{"compound": "clean (0001) surface of ruthenium", "system": "tricarbonyl(trimethylenemethane)ruthenium adsorbed on a full inhibitor layer of 1,3-dimethylimidazol-2-ylidene (bound by IMe → C5H7N2* + ½ H2; 3.8 per nm²), less one molecule per cell,, 1.57 nm² surface unit cell", "method": "transition-state theory on r2SCAN+rVV10", "remark": "not checked against measurements; the adsorbed precursor has a lower state, perhaps behind a barrier; with estimated vibrations", "Arrhenius activation energy for molecular desorption (250 °C) [eV]": 0.75, "log10 of the pre-exponential factor for molecular desorption in s⁻¹ at 250 °C": 17.6, "log10(k_des/s⁻¹) for molecular desorption at 150 °C": 8.6, "log10(k_des/s⁻¹) for molecular desorption at 250 °C": 10.3, "log10(k_des/s⁻¹) for molecular desorption at 350 °C": 11.5}
{"compound": "non-crystalline HfO2 with 6.7 surface OH groups per square nanometer", "system": "dicarbonyl(cyclopentadienyl)(ethyl)ruthenium adsorbed, 1.19 nm² surface unit cell", "method": "transition-state theory on r2SCAN+rVV10", "remark": "not checked against measurements; one patch of a glass that a learned potential made", "Arrhenius activation energy for molecular desorption (250 °C) [eV]": 0.94, "log10 of the pre-exponential factor for molecular desorption in s⁻¹ at 250 °C": 18.3, "log10(k_des/s⁻¹) for molecular desorption at 150 °C": 7.0, "log10(k_des/s⁻¹) for molecular desorption at 250 °C": 9.2, "log10(k_des/s⁻¹) for molecular desorption at 350 °C": 10.6, "log10(k_des/s⁻¹) for molecular desorption at 450 °C": 11.6}